Computed values

| crystal | theory | remark | Hirshfeld charge on the Cu in the product [e] |
|---|---|---|---|
| the gas-phase oxidative addition CuCp + SiH2Cl2 → Cu(SiH2Cl)CpCl | ωB97X-D3(BJ) | a species has a lower, rearranged form; the bond is only partly broken in the product | 0.43 |